crystal & system & method & remark & work function of the bare surface [eV] \\
\hline
bare Ir(111) substrate & ordered monolayer of the carboxylic acid C3H6O2 (R-COOH → RCOO* + ½ H2, R = ethyl), 4.49 molecules per nm², 2 per cell & rev-vdW-DF2 & not checked against measurements & 5.79 \\
bare Al(111) substrate & ordered monolayer of the carboxylic acid C12H22O2 (R-COOH → RCOO* + ½ H2, R = undec-10-enyl), 4.84 molecules per nm², 1 per cell & optB88-vdW on rev-vdW-DF2 geometries & not checked against measurements; noisy by about 0.05 eV & 4.26 \\